Computed values

W₄Se₅STe₂ (space group P1, No. 1) was studied in r2SCAN+D3(BJ), where its mean bond length at the Se site for 3-fold coordination equals 2.535 Å.
Within r2SCAN meta-GGA, CrLi8 (space group I4/mmm) (on the lattice of CrAu8) is found to have an average nearest-neighbour interatomic distance of 2.865 Å and a mean distance between the lithium site and the 12 closest atoms of 2.908 Å.
NbV₃O₁₀ (niobium vanadium oxide) (space group Pm, No. 6) was studied in r2SCAN+D3(BJ) (remark: doubtful), where its effective mass of electrons equals 1.79 mₑ.
Within r2SCAN meta-GGA, Ti₂Co₃ intermetallic (space group I4/mmm, No. 139) (on the lattice of Fe2Co3) is found to have a D(E) averaged from about 0.2 eV below to about 0.2 eV above E_F of 0.556 states/eV per atom, a spin polarisation of the electronic states near the Fermi level of 12.96 % and a maximum atom-resolved spin moment of 1.376 Bohr magnetons.
Zn₃GeAl (space group P6₃mc, No. 186) was studied in HSE06 hybrid DFT (remark: doubtful: the k-mesh, or the interpolation on it, may be too coarse), where its D(E) averaged from about 0.2 eV below to about 0.2 eV above E_F equals 0.300 states/eV per atom.
LaNiAl₃ intermetallic (space group I4mm, No. 107) was studied in PET-OMat-S (machine-learned potential), where its E_form equals -0.56 eV/atom.
Ra₂SrHf₂O₇ (radium strontium hafnium oxide) (space group I4/mmm, No. 139) was studied in r2SCAN meta-GGA, where its E_form equals -3.43 eV/atom.
Within rVV10, titanium nitride bromide (space group R3̄m, No. 166) (on the lattice of ZrNBr) is found to have a calculated band gap of 0.88 eV.
Within DFT (PBEsol), YRh₂B₂ (yttrium rhodium boride) (space group Fddd, No. 70) is found to have an E_form of -0.70 eV/atom.
Within r2SCAN+D3(BJ), Mo₄C₃ (molybdenum carbide) (space group I4/mmm, No. 139) is found to have an E_form of -0.04 eV/atom.
Within DFT (PBEsol), MgZrRhIn intermetallic (space group F4̄3m, No. 216) is found to have a calculated band gap of 0.00 eV.
Within HSE06 hybrid DFT, K₂ThSnSeS₃ (space group Pm, No. 6) (remark: doubtful: it includes the strain energy of another functional's geometry) is found to have a ΔE_mix vs. P2/m K₂ThSnSe₄ and P2/m K₂ThSnS₄ of 9.417 meV atom⁻¹.
Within DFT (PBEsol), YNiSb (yttrium nickel antimonide) (space group F4̄3m, No. 216) (-3.6% biaxial strain in the (001) plane) is found to have a density of 7.664 g cm⁻³, an average nearest-neighbour interatomic distance of 2.668 Å, a minimum distance from Y to its nearest neighbors of 2.668 Å, a maximum first-shell Y–neighbour separation r_max of 2.668 Å and an out-of-plane strain normal to (001) of 1.891 %.
TlInH₂S₂ (space group P1̄, No. 2) was studied in rVV10, where its directional harmonic mean hole mass ⟨1/m_h*⟩⁻¹ equals 1.779 mₑ, its modulus of rigidity (Hill average) equals 5.52 GPa, its E_VRH equals 14.52 GPa, its highest Γ-point phonon frequency of the simulation cell equals 4248 cm-1, its ΔE_mix vs. P1̄ InHS and P1̄ TlHS equals -22.37 meV atom⁻¹ and its Poisson's ratio from the Hill-averaged bulk and shear moduli equals 0.314.
TaVCu₆Zn₄ intermetallic (space group I4/mmm, No. 139) (+3.6% shear strain between [110] and [001]) was studied in DFT (PBEsol), where its D(E) averaged from about 0.4 eV below to about 0.4 eV above E_F equals 0.488 states/eV per atom, its E_strained − E_unstrained equals 5.114 meV atom⁻¹ and its shearing stress (τ) equals 3.600 GPa.
Within r2SCAN+D3(BJ)-ATM, lithium orthoniobate (space group I4/mmm, No. 139) (-0.75% biaxial strain in the (110) plane) is found to have a lowest zone-center optical phonon frequency (negative if imaginary) of -91.10 cm-1, an ε_∞ (isotropic average) of 4.544 and a n_avg (long-wavelength limit, mean over directions) of 2.132.
Within rVV10, Li₂YScI₈ (lithium yttrium scandium iodide) (space group C2/m, No. 12) is found to have a B_0 of 17 GPa.
TiAgSn intermetallic (space group F4̄3m, No. 216) was studied in DFT (PBEsol) (remark: not the ground state), where its mean atomic volume equals 20.6 Å3/atom.
Within HSE06 hybrid DFT, Li2BaCaP2 (space group P-3m1) is found to have a calculated band gap of 1.37 eV.
NaRa₂O₆Br (space group Fm3̄m, No. 225) (-1.5% biaxial strain in the (001) plane) was studied in PET-MAD-S 1.6+D3(BJ) (machine-learned potential) (remark: without LO-TO splitting), where its ω_max(Γ) equals 692 cm-1.
TaIrCoAl intermetallic (space group R3m, No. 160) (-1% biaxial strain in the (110) plane) was studied in r2SCAN meta-GGA, where its out-of-plane strain normal to (110) equals 0.783 %.
Within DFT (PBEsol), ordered Ba₀.₂₅Ca₀.₇₅Se (space group P4/mmm, No. 123) is found to have a C13 of 16.95 GPa, a C33 of 110.0 GPa, a C44 of 21.66 GPa, a Poisson's ratio from the Hill-averaged bulk and shear moduli of 0.245, a longitudinal wave speed c_L in a polycrystal of 4.517 km s⁻¹ and a polycrystalline shear wave velocity of 2.626 km s⁻¹.
Pd₇Sn intermetallic (space group Fm3̄m, No. 225) was studied in HSEsol (remark: without LO-TO splitting), where its ω_max(Γ) equals 233 cm-1.
Within r2SCAN meta-GGA, Ag2Au3Sn (space group P1) is found to have a density of 13.99 g cm⁻³, an average nearest-neighbour interatomic distance of 2.905 Å, a unit-cell parameter a of 5.082 Å, a unit-cell parameter b of 5.096 Å, a lattice parameter c of 5.652 Å and a mean bond length at the Au site for 12-fold coordination of 2.958 Å.
K₂ThSb₂ (potassium thorium antimonide) (space group P3̄m1, No. 164) was studied in DFT (PBEsol), where its lowest zone-center optical phonon frequency (negative if imaginary) equals 83.23 cm-1.
TaV₃C₄ (tantalum vanadium carbide) (space group Pm3̄m, No. 221) was studied in r2SCAN meta-GGA, where its mean atomic volume equals 9.6 Å3/atom.
ordered Si₀.₅Ge₀.₅ (space group Pmma, No. 51) was studied in RPA@r2SCAN, where its E_form equals 0.00 eV/atom.
TaAg2In (space group P4mm) was studied in PET-OMAD-S (machine-learned potential), where its E_form equals 0.13 eV/atom.
ZnRh2In (space group Fm-3m) was studied in HISS, where its calculated band gap equals 0.00 eV.
Within r2SCAN+D3(BJ), 3R-NbS2 (space group R3m) (+1% biaxial strain in the (0001) plane) is found to have a unit-cell parameter a of 3.365 Å, a lattice parameter c of 18.13 Å, a density of 4.399 g cm⁻³, an average nearest-neighbour interatomic distance of 2.480 Å, a minimum distance from Nb to its nearest neighbors of 2.479 Å and a maximum first-shell Nb–neighbour separation r_max of 2.483 Å. In the lab, unstrained NbS2 (rhombohedral, R3m) shows a = 3.33, c = 17.81 Å and a density of 4.4 g/cm³ (298 K).
ordered Hf₀.₅Ti₀.₅S₂ (space group C2/c, No. 15) was studied in r2SCAN+rVV10, where its mean distance between the titanium site and the 6 closest atoms equals 2.441 Å.
Within HISS, Rb2In2PbSn (space group P4mm) (+1.8% shear strain between [001] and [110]) (remark: doubtful) is found to have a D(E) averaged from about 0.2 eV below to about 0.2 eV above E_F of 0.160 states/eV per atom.